First-principles data

compound  symmetry  functional  theoretical band gap [eV]
Mo₃Ta  P4/mmm, #123  GGA-PBEsol  0.00